DFT results

Q: What does PET-OMAD-S (machine-learned potential) give for monoclinic Sc3Se2S2(001) [C2/m, monoclinic] (film 6.4 angstroms in thickness)?
A: The E_surf is 0.5 J m-2.

Q: What does r2SCAN+rVV10 give for hexagonal V4InGaC2(11-20) [P-6m2, hexagonal] (film 7.4 angstroms in thickness) (remark: doubtful: it includes the strain energy of another functional's geometry)?
A: The E_surf is 2.8 J m-2.

Q: What does PET-OMat-S (machine-learned potential) give for tetragonal Ti5AlSn2(101) [I4/mcm, tetragonal] (film 11.5 angstroms in thickness)?
A: The E_surf is 1.5 J m-2.

Task: estimate the AM05 result for tetragonal La2PdO2(100) [I4/mmm, tetragonal] (film 5.9 angstroms in thickness) (remark: doubtful: it includes the strain energy of another functional's geometry).
Answer: E_surf 1.0 J m-2

Task: estimate the MACE-MPA-0 (machine-learned potential) result for cubic YbB12(001) [Fm-3m, cubic] (film 7.5 angstroms in thickness).
Answer: E_surf 3.4 J m-2

Task: estimate the PET-OMAD-S (machine-learned potential) result for tetragonal TaSi2C3(100) [I-4m2, tetragonal] (film 4.8 angstroms in thickness).
Answer: E_surf 2.1 J m-2

Q: What does DFT (PBEsol) give for hexagonal Ti4SnPN2(11-20) [P-6m2, hexagonal] (film 7.8 angstroms in thickness)?
A: The E_surf is 2.0 J m-2.

Task: estimate the vdW-DF2 result for tetragonal RbSrSb(101) [P4/nmm, tetragonal] (film 9.3 angstroms in thickness).
Answer: E_surf 0.4 J m-2

Task: estimate the DFT (PBEsol) result for the (11-20) surface of ScInAl [P-6m2] (7.0 Å film).
Answer: E_surf 1.1 J m-2

Task: estimate the hybrid DFT (HSE06) result for the (100) surface of CaTaNO2 [I4/mcm] (10.9 Å film).
Answer: E_surf 1.2 J m-2

Task: estimate the DFT (PBEsol) result for tetragonal MgY4Te5(001) [I4/m, tetragonal] (film 9.1 angstroms in thickness).
Answer: E_surf 0.5 J m-2

Task: estimate the r2SCAN+D3(BJ)-ATM result for the (100) surface of NaAg2AsO4 [I-42m] (4.9 Å film).
Answer: E_surf 0.7 J m-2